Simulation summary

We ran r2SCAN+rVV10 on Co₄Fe [I4/m, No. 87] (remark: doubtful: it includes the strain energy of another functional's geometry) and found that its E_form is -0.1 eV/atom.

We ran MACE-MPA-0 (machine-learned potential) on BiSnCu₂Au₂ [I4mm, No. 107] and found that its E_form is 0.0 eV/atom.

When Ta3Si [I-4] is calculated with DFT (LDA) (remark: doubtful: it includes the strain energy of another functional's geometry), the E_form is -0.4 eV/atom. When Ta3Si (P42/n) is measured, the formation enthalpy is -154 kJ/mol, or -0.399 eV/atom (298 K).

When a freestanding sheet of Ta₂S [P4/nmm, No. 129] (1 layer) is calculated with r2SCAN+D3(BJ), the E_form is -0.6 eV/atom.

When SrCa2Au [P4mm] is calculated with PET-MAD-S 1.6 (machine-learned potential), the E_form is -0.4 eV/atom.

When a freestanding sheet of PtSn₃S₈ [R-3m, No. 166] (1 layer) is calculated with rev-vdW-DF2, the E_form is -0.4 eV/atom.

When AlTi₂ [Pnma, No. 62] is calculated with DFT-PBEsol, the E_form is -0.3 eV/atom.

We ran r2SCAN-L on PtCoW [Imm2, No. 44] (remark: doubtful: it includes the strain energy of another functional's geometry) and found that its E_form is -0.1 eV/atom.